Simulation summary

HSE06 gives the (001) surface of Nb2Rh2GaSb (I-42d) (ending in 2 Rh over Nb2GaSb, from the bulk band edges) an ionization energy of 4.73 eV.

r²SCAN predicts that the (01-11) surface of K2TiF6 (P-3m1) (ending in 2 F over F, from the bulk band edges) has an ionization energy of 9.42 eV.

HSE06 predicts that the K<sub>3</sub>Zr(SO<sub>4</sub>)F<sub>5</sub>·H<sub>2</sub>O(021) surface (No. 14) (outermost layer H (out of K<sub>2</sub>FH), subsurface O (out of OF), K, H, F (out of OF), OF, KOF, OF, K<sub>2</sub>F (out of K<sub>2</sub>FH) and S, from the bulk band edges) has an ionization energy of 7.72 eV.

r²SCAN predicts that the rhombohedral Al<sub>4</sub>C<sub>3</sub>(0001) surface (outermost layer Al, subsurface C, from the bulk band edges) has an ionization energy of 4.14 eV.

r²SCAN gives the (103) surface of stannite Cu2MnSnSe4 (I-42m) (ending in half a plane of Mn over Se, from the bulk band edges) an ionization energy of 5.30 eV.

HSE06 predicts that the Fe1 Mn2 O6 W1(001) surface (No. 1) (outermost layer Mn, subsurface 3 O, from the bulk band edges) has an ionization energy of 6.22 eV.

r2SCAN+rVV10 gives the C<sub>14</sub>H<sub>10</sub>Li<sub>2</sub>O<sub>6</sub>(10-2) surface (No. 14) (outermost layer H, subsurface H and 2 C, from the bulk band edges) an ionization energy of 5.21 eV.

r²SCAN predicts that the Ba3 Bi1 Ir1 O9 Ru1(110) surface (No. 9) (outermost layer half a plane of Ba<sub>2</sub>Bi<sub>2</sub>, subsurface O, 2 O and 2 O, from the bulk band edges) has an ionization energy of 2.96 eV.

r²SCAN predicts that the Cs1 F4 Sb1(010) surface (No. 55) (outermost layer 2 F, subsurface half a plane of Sb and 2 F, from the bulk band edges) has an ionization energy of 7.25 eV.

r²SCAN gives the (110) surface of β-Cu2P2O7 (C2/m) (ending in O over O and Cu, from the bulk band edges) an ionization energy of 6.82 eV.

r²SCAN predicts that the (001) surface of CuAu-ordered CuInS2 (P-4m2) (ending in half a plane of Cu over S, from the bulk band edges) has an ionization energy of 4.94 eV. When CuInS2 (I-42d) is measured, the ionisation energy is 5.05 eV.

HSE06 gives the Ba1 F1 O5 Se1 V1(100) surface (No. 61) (outermost layer O, subsurface V, from the bulk band edges) an ionization energy of 7.99 eV.

r²SCAN predicts that the Ge1 H2 K3 N1 O3(001) surface (No. 2) (outermost layer K, subsurface K and O, from the bulk band edges) has an ionization energy of 3.13 eV.

HSE06 gives the (102) surface of SrCuSF (P4/nmm) (ending in CuF over SrS, from the bulk band edges) an ionization energy of 4.25 eV.

r2SCAN+U predicts that the Co1 Cr4 O8 Zn1(100) surface (No. 216) (outermost layer half a plane of Zn, subsurface 2 O, from the bulk band edges) has an ionization energy of 5.17 eV.

HSE06 gives the Ge1 O4 V1(110) surface (No. 65) (outermost layer O, subsurface Ge, from the bulk band edges) an ionization energy of 8.90 eV.

r²SCAN predicts that the La3 O6 Sn1(10-11) surface (No. 148) (outermost layer O, subsurface La, from the bulk band edges) has an ionization energy of 3.51 eV.

HSE06 predicts that the K2 P2 S7 Sm1(20-1) surface (No. 5) (outermost layer S, subsurface SmS<sub>3</sub>, from the bulk band edges) (remark: 4f levels left out) has an ionization energy of 6.14 eV.

r²SCAN predicts that the Ba1 Ir2 Si9(111) surface (No. 15) (outermost layer BaSi, subsurface 4 Si, from the bulk band edges) has an ionization energy of 3.64 eV.

r²SCAN gives the (101) surface of Cs2WO4 (Pnma) (ending in O over O, from the bulk band edges) an ionization energy of 7.02 eV.

HSE06 gives the NiC<sub>6</sub>N<sub>2</sub>H<sub>4</sub>Br<sub>2</sub>(010) surface (No. 26) (outermost layer H (out of HBr), subsurface C (out of 3 C), H, H, 2 C (out of 3 C), Br (out of HBr) and CN, from the bulk band edges) an ionization energy of 5.15 eV.

r²SCAN gives the (10-12) surface of hexagonal BaTiO3 (P63/mmc) (ending in 2 O over half a plane of Ba4O4, Ti and O, from the bulk band edges) an ionization energy of 5.34 eV.

r2SCAN+rVV10 predicts that the Ga1 S3 Sb1(001) surface (No. 62) (outermost layer S, subsurface Sb, from the bulk band edges) has an ionization energy of 5.84 eV.

HSE06 gives the (100) surface of BaWO4 (P21/c) (ending in O over 2 O, from the bulk band edges) an ionization energy of 7.35 eV.

HSE06 gives the cubic KMnF<sub>3</sub>(100) surface (outermost layer MnF<sub>2</sub>, subsurface KF, from the bulk band edges) an ionization energy of 5.75 eV.

r2SCAN+U gives the Ba3 O5 V1(110) surface (No. 140) (outermost layer Ba, subsurface Ba<sub>2</sub>O<sub>2</sub>, from the bulk band edges) an ionization energy of 3.45 eV.

r2SCAN+U predicts that the Cu1 Mn1 O6 Sb1(100) surface (No. 102) (outermost layer 3 O, subsurface CuMnSb, pattern: 2 of 2 that end so, from the bulk band edges) has an ionization energy of 7.91 eV.

HSE06 gives the O5 Ta2(110) surface (No. 59) (outermost layer O, subsurface TaO, from the bulk band edges) an ionization energy of 7.67 eV.

HSE06 gives the Ba1 C2 O4(012) surface (No. 2) (outermost layer 2 O, subsurface O, from the bulk band edges) an ionization energy of 7.38 eV.

r²SCAN predicts that the Ca2 O4 Ti1(100) surface (No. 62) (outermost layer Ca, subsurface 2 O, from the bulk band edges) has an ionization energy of 4.72 eV.

r²SCAN gives the (110) surface of AgAlSeS (Cc) (ending in Ag over Se, from the bulk band edges) an ionization energy of 5.94 eV.

r²SCAN predicts that the chalcopyrite CuAlSe<sub>2</sub>(110) surface (outermost layer CuAlSe<sub>2</sub>, subsurface CuAlSe<sub>2</sub>, from the bulk band edges) has an ionization energy of 5.32 eV.